Computed values

tetragonal Rb₂MoI₂Cl₄ [I4/mmm] was studied in r²SCAN+U+rVV10, where its average spin moment per Mo atom including induced moments equals 2 Bohr magnetons. Ca2Pt2O7 [Fd-3m] was studied in r²SCAN, where its average spin moment per Pt atom including induced moments equals 0.96 Bohr magnetons. trigonal GdCrTeO₆ [P-31c] was studied in r²SCAN+U, where its average spin moment per Gd atom including induced moments equals 7 Bohr magnetons and its average spin moment per Cr atom including induced moments equals 3 Bohr magnetons. orthorhombic VSbS₃ [Pnma] was studied in r²SCAN+rVV10, where its average spin moment per V atom including induced moments equals 2 Bohr magnetons.